MACE-MPA-0 (machine-learned potential) run on tetragonal Sc4AgZn5 (110) surface (P4/mmm, No. 123), 9.3 Å thick finished: surface energy γ = 1.15 J/m²
hybrid DFT (HSE06) run on tetragonal ZrTaIr2 (110) surface (P4/mmm, No. 123), 4.2 Å thick finished: computed energy gap = 0.00 eV
BEEF-vdW run on orthorhombic ordered W0.625Mo0.375 (Pmm2, No. 25) finished: density of states N(E) averaged over approximately E_F ± 0.4 eV = 0.542 states/eV per atom
DFT (r2SCAN) run on Y2PtAl6Ge4 (R-3m) finished: unit-cell edge length a = 4.178 Å, c-axis lattice parameter = 51.41 Å
DFT (r2SCAN) run on orthorhombic ordered Sn0.6Ge0.4 (Imma, No. 74) finished: density of states N(E) averaged over approximately E_F ± 0.4 eV = 0.102 states/eV per atom, Hill shear modulus = 30.02 GPa, Hill-averaged Young's modulus = 75.16 GPa, polycrystalline Poisson's ratio ν (Hill average) = 0.252, empirical Vickers hardness estimate = 4.532 GPa, longitudinal acoustic velocity (polycrystalline average) = 4.049 km s⁻¹
DFT-PBEsol run on monoclinic CaZrTi2O7 (C2, No. 5), F_O (site 3 of 4), site fraction 1/21 finished: ΔE_sub = 0.74 eV
DFT (r2SCAN) run on Mg4Cu2AuGe (C2/m) finished: average volume per atom = 16.5 Å³ per atom
HSE06+D3 run on rhombohedral HfPt2S6 (R-3, No. 148), two-dimensional structure, 1 ML finished: electron band mass = 0.92 mₑ
DFT (r2SCAN) run on tetragonal Zn2GeTe4 (101) surface (I-42m, No. 121), 21.3 Å thick finished: computed energy gap = 1.00 eV
hybrid DFT (HSE06) run on orthorhombic Hf2Zn3 (001) surface (Cmcm, No. 63), 8.4 Å thick (remark: doubtful: it includes the strain energy of another functional's geometry) finished: surface energy γ = 1.74 J/m²
DFT (r2SCAN) run on cubic YSc3Rh4Te4 (P-43m, No. 215) finished: ΔE_f = -1.21 eV atom⁻¹
HSE06+D3(BJ) run on monoclinic ZrTe3 (P2_1/m, No. 11) finished: density of states N(E) averaged over approximately E_F ± 0.4 eV = 0.225 states/eV per atom
hybrid DFT (HSE06) run on orthorhombic Pt5NiCu6 (001) surface (Immm, No. 71), 5.7 Å thick (remark: doubtful) finished: density of states N(E) averaged over approximately E_F ± 0.2 eV = 0.262 states/eV per atom
GAM run on tetragonal In5Sn3 (P4/mmm, No. 123), Ag_In (site 1 of 3), site fraction 1/20 (remark: doubtful: it includes the strain energy of another functional's geometry) finished: ΔE_sub = 0.29 eV
r2SCAN+SOC run on tetragonal Ag2HgBr4 (101) surface (I-42m, No. 121), 16.1 Å thick finished: ionization potential (IP) = 6.71 eV
DFT (LDA) run on cubic Ti6Rh7Al16 (Fm-3m, No. 225), Cu_Rh (site 1 of 2), site fraction 1/7 finished: ΔE_sub = 1.38 eV
MACE-MPA-0 (machine-learned potential) run on orthorhombic VWGeSi3 (Amm2, No. 38) finished: B_0 = 198 GPa
r2SCAN+SOC run on orthorhombic ordered NbW0.5Mo1.5 (010) surface (Cmmm, No. 65), 13.5 Å thick (remark: doubtful) finished: density of states N(E) averaged over approximately E_F ± 0.2 eV = 0.588 states/eV per atom
DFT (r2SCAN) run on orthorhombic La3Al3Si (010) surface (Imm2, No. 44), 6.6 Å thick finished: surface energy γ = 1.18 J/m²
hybrid DFT (HSE06) run on tetragonal YPd3Au4 (I4/mmm, No. 139) finished: density of states N(E) averaged over approximately E_F ± 0.2 eV = 0.380 states/eV per atom
DFT (r2SCAN) run on triclinic ordered In0.25Ga0.375Al0.375Sb (P1, No. 1) finished: unit-cell edge length a = 4.409 Å, lattice constant b = 7.635 Å, c-axis lattice parameter = 15.19 Å
DFT (r2SCAN) run on ScO (P63/mmc), F substituting for O, 1 in 18 finished: unit-cell edge length a = 3.114 Å, c-axis lattice parameter = 5.356 Å, average nearest-neighbor distance at the 6-coordinate dopant site = 2.323 Å, change in average atomic volume = 0.754 %
MACE-MPA-0 (machine-learned potential) run on orthorhombic HfTi2GeO8 (Pmm2, No. 25), Bi_Ge, site fraction 1/4 finished: ΔE_sub = 2.02 eV
r2SCAN+rVV10+SOC run on tetragonal NbPt2 (I4/mmm, No. 139) finished: density of states N(E) averaged over approximately E_F ± 0.2 eV = 0.453 states/eV per atom, average Fermi velocity = 4.748 10⁵ m/s